First-principles data

We ran MACE-MPA-0+D3(BJ) (machine-learned potential) on La₂O₈ScY (Cm, #8) and found that its bulk elastic modulus is 142 GPa.
We ran rSCAN on AlGa₂Pd₂ (P3̄m1, #164) (remark: doubtful: it includes the strain energy of another functional's geometry) and found that its E_f is -0.65 eV/atom.